| compound | symmetry | theory | Debye temperature from elastic wave velocities [K] |
|---|---|---|---|
| Ga4PAs2Sb | Pmm2 | GFN1-xTB (tight binding) | 281.3 |